formula, symmetry, system, functional, remark, result
MgNb2Ru3, P4/mmm, -, r2SCAN, -, formation energy from the elements -0.4 eV per atom
Al2AuIr2FeTi2, #115, Ir-193 Mossbauer data, r2SCAN, -, ⟨δ⟩ relative to Ir metal 0.98 mm/s
Fr2HCl, R-3m, -, r²SCAN+rVV10, -, volume per atom 38 Å3/atom
RuCrV, #129, -, r2SCAN, "With all its spins parallel, the crystal lies 65 meV per spin above this order in r2SCAN, which is far less than in the model. So its spins don't follow the model, and none of these values can be relied on", mean V spin moment together with the spin it induces in its surroundings 0.43 μ_B; mean Cr spin moment together with the spin it induces in its surroundings 1.85 μ_B
C26H20Eu2N4O18, P-1, -, r²SCAN+rVV10, -, "number of 4f electrons per europium atom in filled states 6.2; europium 4f band centre (filled states only, valence band top at zero) -0.78 eV; number of 2p electrons per carbon atom in filled states 2.6; carbon 2p band centre (filled states only, valence band top at zero) -5.22 eV; number of 2p electrons per oxygen atom in filled states 4.7; oxygen 2p band centre (filled states only, valence band top at zero) -2.91 eV"
InSmBa2S5, #36, -, r²SCAN+rVV10, -, nearest-neighbour bond length d(In–S) 2.41 Å; nearest-neighbour bond length d(Sm–S) 2.68 Å; nearest-neighbour bond length d(Ba–S) 3.14 Å
Ti2Fe2O7, #12, -, HSE06, -, magnitude of the largest Fe magnetic moment within atomic spheres 3.99 μ_B
AgK5O2Cl2, #65, -, r²SCAN+rVV10, -, "number of 3p electrons per chlorine atom in filled states 5.7; chlorine 3p band centre (filled states only, valence band top at zero) -3.63 eV"